Calculated properties

A C atom (bonded to 3 H and N; one of 4 alike) of intact adsorbed Zr(NEtMe)4 on bare cubic TaN(100), distorted (coverage 0.65 per nm²) was studied in r²SCAN+rVV10 (remark: the thin slab distorts; the surface is metastable, as it has a lower form), where its length of the C–H bond equals 1.10 Å, its length of the C–N bond equals 1.47 Å and its vertical distance above the highest heavy atom of the adsorbate-free surface equals 2.5 Å.

Within r²SCAN+rVV10, a C atom (in C5H7O2; bonded to 3 H and C; one of 2 alike) of reacted acetylacetone (enol) (split into C5H7O2 (on Zr) and H (on O)) on clean (001)-oriented monoclinic ZrO2 surface (θ = 0.93 nm⁻²) (remark: the surface is metastable, as it has a lower form; other products may be lower) is found to have a length of the C–H bond of 1.09 Å, a bond distance R(C–C) of 1.49 Å and a vertical distance above the highest heavy atom of the adsorbate-free surface of 2.5 Å.

Within r²SCAN+rVV10, a C atom (bonded to 3 H and C; one of 4 alike) of intact adsorbed Zr(NEtMe)4 on bare NiSi(010), in the setting Pnma, whose b is the shortest axis (coverage 0.44 per nm²) (remark: the thin slab distorts; the surface is metastable, as it has a lower form; partly dissociated, with a bond stretched by over 18%) is found to have a length of the C–H bond of 1.09 Å, a bond distance R(C–C) of 1.51 Å and a vertical distance above the highest heavy atom of the adsorbate-free surface of 2.8 Å.

Within r²SCAN+rVV10, a C atom (in C4H14N2OZr; bonded to 3 H and N; one of 4 alike) of the adsorbed product of the step O-Zr(NMe2)3* + H2O → O-Zr(NMe2)2(OH)* + HNMe2 (earlier: Zr(NMe2)4 binds at O-H and loses NMe2 as HNMe2) on non-crystalline Ta2O5 carrying 4.7 OH per nm² of surface (θ = 0.79 nm⁻²) (remark: one small patch, and a learned potential made the glass; the surface is metastable, as it has a lower form; one NMe2 had taken a further hydrogen beforehand, which the equation doesn't show; the product may have lower forms) is found to have a length of the C–H bond of 1.09 Å, a length of the C–N bond of 1.48 Å and a vertical distance above the highest heavy atom of the adsorbate-free surface of 0.2 Å.

Within r²SCAN+rVV10, a C atom (bonded to H, 2 C and Hf; one of 5 alike) of intact adsorbed HfCp(NMe2)3 on F-terminated amorphous SiO2 (4.1 F nm⁻²) (θ = 0.69 nm⁻²) (remark: one small patch, and a learned potential made the glass; the surface is metastable, as it has a lower form) is found to have a length of the C–H bond of 1.08 Å, a bond distance R(C–C) of 1.42 Å, a length of the C–Hf bond of 2.50 Å and a vertical distance above the highest heavy atom of the adsorbate-free surface of 1.3 Å.

A C atom (in CH3; bonded to 3 H, and to Cu of the surface) of the adsorbed product of the step AlMe* → Al* + Me* (earlier: AlMe3 monomer dissociates at its bond to Me, then the fragment gives Me to the face) on adsorbate-free Cu (111) facet (θ = 1.14 nm⁻²) was studied in r²SCAN+rVV10 (remark: the product may have lower forms), where its length of the C–H bond equals 1.09 Å, its bond length between adsorbate C and surface Cu equals 1.91 Å and its vertical distance above the highest heavy atom of the adsorbate-free surface equals 3.6 Å.

Within r²SCAN+rVV10, a C atom (in C3H7O; bonded to H, O and 2 C) of the adsorbed product of the step Ti(OiPr)4 → Ti(OiPr)3* + OiPr* on bare TiN(100) surface (θ = 0.86 nm⁻²) (remark: not fully relaxed in its magnetic state; the product may have lower forms) is found to have a length of the C–H bond of 1.11 Å, a length of the C–O bond of 1.39 Å, a bond distance R(C–C) of 1.53 Å and a vertical distance above the highest heavy atom of the adsorbate-free surface of 3.0 Å.

A C atom (in C9H17N2Zr; bonded to 3 H and N; one of 4 alike) of the adsorbed product of the step O-H* + ZrCp(NMe2)3 → O-Zr(C5H5)(NMe2)2* + HNMe2 on hydroxylated monoclinic HfO2(-111) surface (2.3 terminal OH/nm², 2.3 bridging OH/nm²) (θ = 0.76 nm⁻²) was studied in r²SCAN+rVV10 (remark: the product may have lower forms), where its length of the C–H bond equals 1.09 Å, its length of the C–N bond equals 1.48 Å and its vertical distance above the highest heavy atom of the adsorbate-free surface equals 1.2 Å.

Within r²SCAN+rVV10, a C atom (in C2H5Zn; bonded to 2 H, C and Zn) of reacted ZnEt2 (split into C2H5Zn (on O) and C2H5 (on Al)) on bare, unpassivated amorphous Al2O3 (θ = 0.90 nm⁻²) (remark: one small patch, and a learned potential made the glass; other products may be lower) is found to have a length of the C–H bond of 1.09 Å, a bond distance R(C–C) of 1.54 Å, a length of the C–Zn bond of 1.93 Å and a vertical distance above the highest heavy atom of the adsorbate-free surface of 2.7 Å.

A C atom (bonded to H and 2 C, and to Al and Ru of the surface; one of 2 alike) of intact adsorbed (benzene)(1,3-cyclohexadiene)ruthenium on bare RuAl(110) surface (θ = 1.00 nm⁻²) was studied in r²SCAN+rVV10 (remark: partly dissociated, with a bond stretched by over 18%; at best metastable, as a reacted form is lower), where its length of the C–H bond equals 1.10 Å, its C-C bond length (min) equals 1.45 Å, its largest bond length d(C–C) equals 1.52 Å, its bond length between adsorbate C and surface Al equals 2.22 Å, its bond length between adsorbate C and surface Ru equals 2.28 Å and its vertical distance above the highest heavy atom of the adsorbate-free surface equals 1.9 Å.

A C atom (in CHO2; bonded to H and 2 O) of reacted HCOOH (split into CHO2 (on Ga) and H (on O)) on bare β-Ga2O3(010) (coverage 0.73 per nm²) was studied in r²SCAN+rVV10 (remark: the surface is metastable, as it has a lower form; other products may be lower), where its length of the C–H bond equals 1.10 Å, its length of the shortest carbon–oxygen bond equals 1.25 Å, its longest C–O bond length equals 1.27 Å and its vertical distance above the highest heavy atom of the adsorbate-free surface equals 2.2 Å.

Within r²SCAN+rVV10, a C atom (bonded to H and C, and to 3 Ru of the surface) of intact adsorbed dicobalt hexacarbonyl tert-butylacetylene on adsorbate-free Ru (0001) facet (θ = 0.63 nm⁻²) (remark: partly dissociated, with a bond stretched by over 18%) is found to have a length of the C–H bond of 1.18 Å, a bond distance R(C–C) of 1.43 Å, a distance from C to the nearest surface Ru atom of 2.07 Å, a longest C–Ru(surf) bond length of 2.26 Å and a vertical distance above the highest heavy atom of the adsorbate-free surface of 1.6 Å.